{"compound": "Ru-Al compound RuAl", "space_group": "Pm-3m", "system": "pair of nitrogen interstitials, CsCl-type structure, 108-site supercell, separation 4.24 Å, 1 shared host neighbour, each N with 2 Al and 4 Ru neighbours", "method": "r²SCAN", "excess relaxation volume of the pair over the two separated defects combined [Å^3]": 0.2, "greatest distance moved by a host atom [Å]": 0.33, "q_Bader(N) [e]": -1.70, "closest N-Al contact [Å]": 1.82}
{"compound": "Cu", "space_group": "Fm-3m", "system": "Rh-H pair (Rh on Cu's site and interstitial H), 108-site supercell, 3.18 Å apart, sharing 3 host neighbours, H beside 6 Cu", "method": "r²SCAN", "excess relaxation volume of the pair over the two separated defects combined [Å^3]": 0.1, "greatest distance moved by a host atom [Å]": 0.05, "q_Bader(Rh) [e]": -0.44, "closest Rh-Cu contact [Å]": 2.54, "off-center displacement of Rh [Å]": 0.04, "q_Bader(H) [e]": -0.27}
{"compound": "Mo", "space_group": "Im-3m", "system": "Cl-F pair (Cl on Mo's site and F off-centre on a vacant Mo site), 108-site supercell, 2.53 Å apart, on lattice sites 3.15 Å apart, sharing no host neighbours, F beside 4 Mo", "method": "r²SCAN", "excess relaxation volume of the pair over the two separated defects combined [Å^3]": 1.1, "greatest distance moved by a host atom [Å]": 0.09, "q_Bader(Cl) [e]": -0.79, "closest Cl-Mo contact [Å]": 2.43, "off-center displacement of Cl [Å]": 0.72, "q_Bader(F) [e]": -0.79}
{"compound": "Ag", "space_group": "Fm-3m", "system": "In-Mn pair (In on Ag's site and Mn on Ag's site), 108-site supercell, 4.11 Å apart, on lattice sites 4.11 Å apart, sharing 4 host neighbours", "method": "r²SCAN", "excess relaxation volume of the pair over the two separated defects combined [Å^3]": 0.4, "greatest distance moved by a host atom [Å]": 0.03, "q_Bader(In) [e]": 0.47, "closest In-Ag contact [Å]": 2.93, "off-center displacement of In [Å]": 0.00, "q_Bader(Mn) [e]": 0.82}
{"compound": "Ir", "space_group": "Fm-3m", "system": "H_i-N_i defect pair, 108-site supercell, H–N distance 2.08 Å, 2 shared host neighbors, H coordinated by 4 Ir and N by 4 Ir", "method": "r²SCAN", "excess relaxation volume of the pair over the two separated defects combined [Å^3]": 0.9, "greatest distance moved by a host atom [Å]": 0.26, "q_Bader(H) [e]": -0.12, "closest H-Ir contact [Å]": 1.72, "q_Bader(N) [e]": -0.85, "closest N-Ir contact [Å]": 1.90}